Q: What does r2SCAN give for Hg_In in Ce₃InC (space group R-3m, rhombohedral) (1-in-7 replacement)?
A: The density of states N(E) averaged over approximately EF ± 0.4 eV is 1.224 states/eV per atom, the spin polarisation near the Fermi level is 45.04 %, the M_tot per cell is 16.3 μB and the maximum atom-resolved spin moment is 0.716 μB.

Task: estimate the r²SCAN+rVV10 result for Cr_V in VNi₃Se₄ (space group P-43m, cubic) (1-in-4 replacement) (remark: doubtful: the cells may be in different spin or electronic states, so their differences needn't come from the stated change).
Answer: density of states N(E) averaged over approximately EF ± 0.4 eV 0.611 states/eV per atom

Task: estimate the vdW-DF3-opt1 result for Ni₃Sn (space group P6₃/mmc, hexagonal) (remark: doubtful: the average over energy may be far from the value at the Fermi level itself, and can even change the other way).
Answer: density of states N(E) averaged over approximately EF ± 0.4 eV 0.825 states/eV per atom

Task: estimate the r2SCAN result for HoPt2 (space group Fd-3m).
Answer: density of states N(E) averaged over approximately EF ± 0.4 eV 1.784 states/eV per atom, spin polarisation near the Fermi level -67.56 % and maximum atom-resolved spin moment 3.491 μB

Task: estimate the HSE06 result for MnCo2CuN (space group P2/m).
Answer: density of states N(E) averaged over approximately EF ± 0.4 eV 0.180 states/eV per atom, spin polarisation near the Fermi level -53.22 % and maximum atom-resolved spin moment 3.591 μB

Q: What does WC give for AuCu3Zn4 (space group P4/mmm)?
A: The density of states N(E) averaged over approximately EF ± 0.4 eV is 0.245 states/eV per atom.

Task: estimate the HSE06 result for Sn substituting for Al (3-fold site) in BaSr4InAl5 (space group P-6m2) (1 in 20).
Answer: density of states N(E) averaged over approximately EF ± 0.4 eV 0.483 states/eV per atom

Q: What does HSE06 give for Al_In in TiAl3-type Pd₃In (space group I4/mmm, tetragonal) (1-in-8 replacement)?
A: The density of states N(E) averaged over approximately EF ± 0.4 eV is 0.287 states/eV per atom.

Q: What does PBEsol give for Ca substituting for La in La2BiO2 (space group I4/mmm) (1 in 10)?
A: The density of states N(E) averaged over approximately EF ± 0.4 eV is 0.169 states/eV per atom.

Task: estimate the rVV10 result for As_S (next to 3 W) in TaWS₂Se₂ (space group R3m, rhombohedral) (doped with 5.56% arsenic) (remark: doubtful: the cells may differ in a second way, such as a distortion that only some of them made, so their differences needn't come from the stated change).
Answer: density of states N(E) averaged over approximately EF ± 0.4 eV 0.434 states/eV per atom

Task: estimate the vdW-DF2 result for Pt_Mo in A15 Mo₃Sn (1-in-24 replacement).
Answer: density of states N(E) averaged over approximately EF ± 0.4 eV 0.738 states/eV per atom

Task: estimate the SCAN+rVV10 result for Li substituting for Ag (next to 8 Ag and 4 Au) in Au2Ag3 (space group I4/mmm) (1 in 15).
Answer: density of states N(E) averaged over approximately EF ± 0.4 eV 0.237 states/eV per atom

Q: What does SOGGA give for CsCl-type RhAl?
A: The density of states N(E) averaged over approximately EF ± 0.4 eV is 0.330 states/eV per atom.

Task: estimate the rMS-RPBEl result for v_Al× in CaAg₂AlS₄ (space group I-42m, tetragonal) (calculated in a cell of 32 atoms).
Answer: density of states N(E) averaged over approximately EF ± 0.4 eV 0.311 states/eV per atom

Q: What does PBEsol give for v_Cu× (site 2 of 3) in Pt₂NiCu₅ (space group Pbam, orthorhombic) (calculated in a cell of 32 atoms)?
A: The density of states N(E) averaged over approximately EF ± 0.4 eV is 0.863 states/eV per atom.

Task: estimate the PBEsol result for v_Sn× in Ti₆PdSn (space group Pm-3, cubic) (calculated in a cell of 32 atoms).
Answer: density of states N(E) averaged over approximately EF ± 0.4 eV 1.327 states/eV per atom

Q: What does MS-PBEl give for Mo substituting for Ta (next to 4 Nb and 4 Ta) in Ta3Nb2 (space group I4/mmm) (1 in 15)?
A: The density of states N(E) averaged over approximately EF ± 0.4 eV is 1.294 states/eV per atom.

Q: What does EV93 give for v_Ge× in NiGe₂ (space group Fm-3m, cubic) (calculated in a cell of 24 atoms)?
A: The density of states N(E) averaged over approximately EF ± 0.4 eV is 0.381 states/eV per atom.

Task: estimate the OFR2 result for HfScNbB₆ (space group P-6m2, hexagonal).
Answer: density of states N(E) averaged over approximately EF ± 0.4 eV 0.116 states/eV per atom and enthalpy of mixing ΔH_mix from the P6/mmm end members Sc₂NbB₆ and Hf₂NbB₆ -30.79 meV atom⁻¹

Task: estimate the r2SCAN result for Ba_Sr in SrZn₄Si₃ (space group P4/mmm, tetragonal) (1-in-4 replacement).
Answer: density of states N(E) averaged over approximately EF ± 0.4 eV 0.207 states/eV per atom

Q: What does PBEsol give for Hf3GaN (space group Cmcm)?
A: The density of states N(E) averaged over approximately EF ± 0.4 eV is 0.504 states/eV per atom.

Task: estimate the OFR2 result for v_Y× in YPd₅Te (space group P4/mmm, tetragonal) (calculated in a cell of 28 atoms).
Answer: density of states N(E) averaged over approximately EF ± 0.4 eV 0.385 states/eV per atom

Q: What does mTASK give for a free-standing 2D crystal of Zr₂TaSe₆?
A: The density of states N(E) averaged over approximately EF ± 0.4 eV is 0.374 states/eV per atom.

Q: What does HSE06 give for P substituting for N (site 3 of 3) in Ti7C2N5 (space group R-3m) (20% P)?
A: The density of states N(E) averaged over approximately EF ± 0.4 eV is 0.303 states/eV per atom.

Q: What does BEEF-vdW give for Liᵢ× in Sn₄Ge₃ (space group P1, triclinic) (calculated in a cell of 28 atoms)?
A: The density of states N(E) averaged over approximately EF ± 0.4 eV is 0.145 states/eV per atom.

Q: What does r²SCAN-L give for Fᵢ× in AgTeF₆ (space group Fm-3m, cubic) (calculated in a cell of 32 atoms)?
A: The density of states N(E) averaged over approximately EF ± 0.4 eV is 0.397 states/eV per atom.

Q: What does PBEsol give for Pt₂AgSe₄ (space group I4₁/amd, tetragonal)?
A: The density of states N(E) averaged over approximately EF ± 0.4 eV is 0.443 states/eV per atom.

Task: estimate the rev-vdW-DF2 result for BaCaIr₂N₂ (space group P-4m2, tetragonal).
Answer: density of states N(E) averaged over approximately EF ± 0.4 eV 0.375 states/eV per atom

Q: What does WC give for Cu₃AuLi₁₆ (space group I4/m, tetragonal)?
A: The density of states N(E) averaged over approximately EF ± 0.4 eV is 0.378 states/eV per atom.

Q: What does HSE06 give for Ruddlesden–Popper Sr3V2O7 (space group I4/mmm)?
A: The density of states N(E) averaged over approximately EF ± 0.4 eV is 0.231 states/eV per atom.

Q: What does vdW-DF give for Y₂MgZn₂₃ (space group Cm, monoclinic)?
A: The density of states N(E) averaged over approximately EF ± 0.4 eV is 0.228 states/eV per atom.

Q: What does r2SCAN give for WMoRu₄Ir₂ (space group Amm2, orthorhombic)?
A: The density of states N(E) averaged over approximately EF ± 0.4 eV is 0.663 states/eV per atom.